We ran r2SCAN+U on MnTi2GeO6 (R-3) and found that its computed minimum vertical gap between the valence and conduction bands is 2.51 eV. When ordered Cs0.5Li0.5MnP (P4/nmm, No. 129) is calculated with HSE06, the computed minimum vertical gap between the valence and conduction bands is 1.48 eV. We ran HSE06 on Cs3Au3Bi2 (Ibam, No. 72) and found that its computed minimum vertical gap between the valence and conduction bands is 1.63 eV and its computed band gap in the presence of spin-orbit coupling is 1.47 eV. We ran HSE06 on Cu3In3Ga2P2S6 (I-42m, No. 121) and found that its computed minimum vertical gap between the valence and conduction bands is 1.60 eV.